At the PBE0-D3(BJ)//ωB97X-D3(BJ) level, gaseous NbF5(C2H4) (name: (ethylene)pentafluoroniobium) (remark: not checked against measurements) shows an ionization energy without geometry relaxation of 11.60 eV, an electron affinity (vertical) of 1.10 eV, an AEA of 2.06 eV and a vertical detachment energy of the anion of 2.95 eV.
At the ωB97X-D3(BJ) level, the gas-phase proton-transfer reaction SiH2I2 + HCl → SiH2ClI + HI shows a reacting Si-I bond length in reactant 1 of 2.41 angstrom, a Mayer bond order of the first reactant's reacting silicon–iodine bond of 1.18, an atomic charge of Si in the first reactant from Hirshfeld population analysis of 0.24 e, a d(H–Cl) of the reacting bond in the second reactant of 1.28 angstrom and a Mayer bond order in reactant 2 of the H–Cl bond involved in the reaction of 0.99.
According to PBEsol, polar orthorhombic (Pca21) ZrO2 with Co on 6.25% of the cation sites and compensating vacancies on 3.12% of the O sites (stress-free, one quasi-random Zr30Co2O62 cell, single domain, axis 1 the long one and 3 along the polarization as counted from fluorite) (remark: not checked against measurements) has an elastic stiffness C44 of 69 GPa, an elastic stiffness C55 of 65 GPa and an elastic stiffness C66 of 98 GPa.
According to transition-state theory on HSE06-D3(BJ)//r2SCAN+rVV10, the reaction Si-H* + BuSH → Si-SBu* + H2 (BuSH = butanethiol) on low-cristobalite SiO2(101) carrying 4.9 Si-H moieties per nm² (in-plane cell area 1.63 nm², pressure of the gas 10 Pa) (remark: r2SCAN+rVV10 missed its lab check on sticking probabilities) has a log10 of the site-normalized net reaction rate in s⁻¹ at 150 °C, with competing channels neglected of -19.0, a log10 of the site-normalized net reaction rate in s⁻¹ at 250 °C, with competing channels neglected of -15.5, a log10 of the site-normalized net reaction rate in s⁻¹ at 350 °C, with competing channels neglected of -13.2 and a log10 of the site-normalized net reaction rate in s⁻¹ at 450 °C, with competing channels neglected of -11.4.
At the ωB97M-V//ωB97X-D3(BJ) level, the gas-phase dissociation NbO(OMe)3⁺ → NbO(OMe)2 + OCH3⁺ (rearranged) (remark: not checked against measurements) shows an E_diss at 0 K of 2.21 eV.
According to HSE06, Pt interstitial inside the layer of free-standing monolayer 2H-MoS2 (remark: a charge is only barely stable) has a favoured charge state q for EF in the middle of the gap of 0.00 e, a maximum stable defect charge q_max of 2 e and a smallest stable q (signed) of -1 e.
According to LAK on r2SCAN geometries, a Zn atom (bonded to 4 O; 3.06 Å from the defect) at interstitial H (charge -1; as a hydroxyl; nearest metals Zn at 2.3 Å, Zn at 2.4 Å, In at 2.5 Å, Zn at 2.8 Å and Zn at 3.1 Å) in a-InGaZnO (In:Ga:Zn = 1:1:2) (remark: such values missed their lab check; a learned potential made the glass; metals trap two of the electrons, and in HSE06 such forms are almost never as stable as charge +1; the sign means little, as η is near 1) has a ⁶⁷Zn quadrupole coupling C_Q (eQV_zz/h) of 28.0 MHz.
At the ωB97X-D3(BJ) level, gaseous GeEt2Cl2⁺ (doublet, cation of: dichlorodiethylgermane) shows a bond angle ∠(Cl–Ge–Cl) of 112 °.